Relaxed structures from a DFT study of these cases:
- a Si dangling bond (backed by three Si) with added H near the interface of HfSiO4 on Si(001)
- a Si dangling bond (backed by three Si) near the interface of HfSiO4 on Si(001)

They can include metastable forms and reference structures, such as a clean host or a free molecule. Learned potentials proposed many of the starting structures, and made any amorphous part.

A periodic cell (H4Hf19O88Si123, charge +2), relaxed in r2SCAN:
234
Lattice="10.8885 0 0 0 10.8885 0 -1.2979 0.0441 32.6726" pbc="T T T"
O 9.252 1.429 0.141
O 1.21 3.931 0.06
O 3.609 6.816 0.084
Si 0.262 5.225 0.433
Si 4.842 5.77 0.419
Si 5.636 10.243 0.426
Si 8.11 2.504 0.616
Si 7.445 8.65 0.599
Si 10.359 0.348 0.676
Si 2.289 2.878 0.728
Si 2.559 7.926 0.709
Si 6.49 1.235 1.747
Si 9.34 4.182 1.712
Si 6.466 6.874 1.773
Si 3.854 9.527 1.839
Si 3.856 4.146 1.882
Si 9.197 9.567 1.863
Si 1.051 1.413 2.033
Si 1.114 6.723 2.044
Si 5.2 2.679 3.133
Si 7.899 5.489 3.07
Si 10.567 8.169 3.204
Si 2.477 10.882 3.215
Si 7.863 0.022 3.263
Si 10.586 2.848 3.276
Si 5.138 8.148 3.264
Si 2.517 5.421 3.366
Si 6.571 4.084 4.471
Si 9.199 6.816 4.544
Si 1.087 9.523 4.547
Si 3.815 1.383 4.556
Si 9.23 1.423 4.577
Si 6.508 9.531 4.598
Si 1.089 4.101 4.665
Si 3.831 6.824 4.671
Si 5.153 0.021 5.949
Si 10.618 0.028 5.905
Si 7.881 2.767 5.942
Si 5.227 5.422 5.929
Si 2.453 2.706 5.971
Si 10.582 5.488 5.95
Si 2.43 8.193 5.971
Si 7.871 8.165 5.953
Si 1.078 1.353 7.314
Si 6.522 1.391 7.281
Si 3.829 4.092 7.279
Si 9.242 4.112 7.312
Si 1.059 6.836 7.301
Si 6.535 6.797 7.323
Si 9.254 9.55 7.261
Si 3.793 9.557 7.319
Si 7.886 0.012 8.636
Si 2.449 5.463 8.634
Si 2.434 0.012 8.71
Si -0.282 2.733 8.678
Si 5.174 2.743 8.666
Si 7.893 5.453 8.715
Si -0.289 8.2 8.663
Si 5.156 8.174 8.683
Si 3.823 1.393 10.017
Si 9.217 1.367 10.01
Si 1.108 4.109 10
Si 3.776 6.816 10.026
Si 9.253 6.848 10.029
Si 1.069 9.522 10.043
Si 6.54 9.545 10.014
Si 6.512 4.089 10.051
Si 5.181 0.029 11.387
Si 7.853 2.694 11.42
Si 2.491 2.777 11.39
Si -0.249 5.481 11.369
Si 5.142 5.466 11.411
Si 2.425 8.163 11.434
Si 7.883 8.184 11.421
Si -0.318 10.886 11.38
Si 1.103 1.37 12.621
Si 9.246 4.115 12.649
Si 3.832 9.55 12.716
Si 6.485 1.351 12.832
Si 3.83 4.118 12.819
Si 1.073 6.796 12.811
Si 6.488 6.833 12.757
Si 9.228 9.547 12.787
Si -0.235 2.752 13.948
Si 2.437 0.039 14.026
Si 7.857 5.395 14.056
Si 5.155 2.743 14.247
Si 2.472 5.474 14.214
Si -0.32 8.161 14.165
Si 5.164 8.237 14.162
Si 7.841 10.853 14.207
Si 9.305 1.429 15.282
Si 1.065 4.03 15.411
Si 9.087 6.823 15.427
Si 1.142 9.546 15.392
Si 3.672 1.388 15.501
Si 6.604 4.071 15.576
Si 3.85 6.865 15.565
Si 6.528 9.489 15.681
Si -0.152 0.167 16.602
Si -0.488 5.303 16.609
Si 5.616 5.859 16.735
Si 8.365 2.947 16.818
Si 4.897 10.792 16.841
Si 2 2.43 16.915
Si 7.324 7.531 16.916
Si 2.724 8.531 16.851
O 9.373 4.187 17.23
O 0.889 1.25 17.31
O 3.848 9.641 17.482
H 9.967 10.317 17.63
O 0.325 6.194 17.671
O 5.356 0.809 18.122
O 8.219 2.017 18.105
H 5.24 5.487 18.12
O 2.043 8.232 18.293
O 2.349 2.958 18.388
O 7.634 7.535 18.51
Hf 0.578 7.171 19.344
O 3.147 0.638 19.625
Si 4.781 0.997 19.626
O -0.306 0.443 19.85
O 9.907 8.566 19.784
Hf 8.842 1.706 19.992
O 9.815 5.882 20.01
Hf 3.193 9.429 19.999
Hf 1.523 2.106 20.06
O 4.154 7.736 20.051
O 5.088 2.45 20.231
O -0.107 3.263 20.169
O 4.351 5.049 20.25
O 7.498 0.383 20.314
O 1.959 6.247 20.314
O 8.326 3.631 20.436
Hf 8.239 7.285 20.403
O 1.26 9.187 20.389
Si -0.237 9.837 20.537
O 5.192 10.538 20.496
Si 9.71 4.387 20.733
Si 3.532 6.376 20.725
Si 4.264 3.63 21.026
O 2.717 3.192 21.122
O 7.597 8.987 21.292
Si 6.618 10.359 21.47
O 7.048 6.221 21.668
O 1.396 0.947 21.911
O 9.332 1.658 22.112
O 3.168 9.765 22.091
O -0.636 9.911 22.094
O 9.944 4.729 22.306
O 3.636 6.596 22.301
O 9.302 7.359 22.348
O 4.923 3.885 22.513
O 5.733 9.24 22.625
O 6.915 0.572 22.671
Si 2.673 0.305 22.759
O 3.846 1.359 22.924
Si 8.025 1.668 23.141
Si 9.668 6.037 23.235
Hf 7.354 8.002 23.225
Hf -0.181 0.39 23.353
O 7.357 3.115 23.385
Hf 6.565 5.031 23.359
Hf 4.148 8.177 23.371
O 5.744 6.961 23.929
O 2.096 7.993 24.041
O 8.256 5.921 24.07
O 1.854 10.913 24.138
Hf 4.575 2.686 24.221
O 0.057 6.186 24.182
O 8.916 0.996 24.364
O 7.837 9.155 24.673
Si 1.355 6.814 24.894
O 5.674 1.301 25.028
O -0.231 10.013 24.975
O 5.625 4.381 25.174
O 2.456 5.658 25.212
O 3.981 9.224 25.185
O 3.01 3.105 25.341
Hf 1.752 9.424 25.755
Hf 8.865 10.321 25.822
Si 2.527 4.386 26.214
O 0.974 7.667 26.218
Si 5.914 1.099 26.592
Si 4.545 9.272 26.707
O 7.453 0.686 26.924
O 1.065 4.281 26.931
O -1.048 1.172 26.953
O 5.666 8.166 27.078
O 5.073 10.732 27.107
Hf 5.715 4.427 27.225
O 5.631 2.499 27.311
O 1.198 10.603 27.256
O 8.976 9.163 27.416
O 3.587 4.608 27.454
O 3.171 9.097 27.535
O 7.629 4.724 27.741
Si 0.211 0.776 27.829
O 1.141 2.016 28.39
Si 5.803 7.652 28.637
Hf 8.407 1.108 28.686
O 5.187 6.146 28.65
Hf 0.602 4.093 28.776
O 9.571 3.213 28.889
Si 8.468 8.895 28.917
Si 8.651 4.608 28.99
O 7.384 7.679 29.024
O 3.55 0.846 29.059
O -0.917 5.619 29.058
O -0.592 0.319 29.198
O 5.256 3.812 29.543
O 7.841 10.275 29.474
Si 2.321 1.697 29.571
O 1.625 5.718 29.637
O 4.905 8.569 29.6
Hf 3.679 5.045 29.688
Hf 3.346 9.778 29.65
O 7.177 2.078 29.802
O -1.085 8.517 29.827
O 2.411 3.308 29.895
O 1.613 8.765 29.922
O 7.729 4.56 30.336
Si 6.552 3.41 30.429
Hf 0.182 7.019 30.372
O 1.588 0.663 30.599
Hf 0.202 10.1 30.728
O 3.992 5.383 31.585
O 3.846 10.265 31.562
O -0.942 6.104 31.715
H 6.58 8.285 31.908
O 6.113 3.204 31.967
O 0.411 8.424 32.058
O -1.024 10.788 32.052
H 1.695 2.207 32.319
